DFT results

Ir2TaV (No. 123), P4/mmm-type order, 100% pairs of dissimilar atoms by r2SCAN → lattice constant a 2.810 Å, lattice constant c 7.521 Å, density 17.24 g/cm³, mean distance to the nearest neighbour 2.735 Å
InN2Zr3 (No. 194), under an applied pressure of 8 GPa by r2SCAN → lattice constant a 3.213 Å, lattice constant c 20.09 Å, density 7.703 g/cm³, mean distance to the nearest neighbour 2.394 Å, shortest distance from Zr to its first shell of neighbours 2.261 Å, longest distance from Zr to its first shell of neighbours 2.266 Å
La4O4S3Se (No. 8), under an applied pressure of 6 GPa by r2SCAN → lattice constant a 5.881 Å, lattice constant b 13.02 Å, lattice constant c 5.877 Å, density 5.866 g/cm³, mean distance to the nearest neighbour 2.284 Å, shortest distance from Se to its first shell of neighbours 2.210 Å
Sc4In3N7 (I4/mmm), -1% biaxial strain in the (001) plane by r2SCAN → lattice constant a 3.203 Å, lattice constant c 32.39 Å, density 6.221 g/cm³, mean distance to the nearest neighbour 2.240 Å, shortest distance from Sc to its first shell of neighbours 2.221 Å, longest distance from Sc to its first shell of neighbours 2.321 Å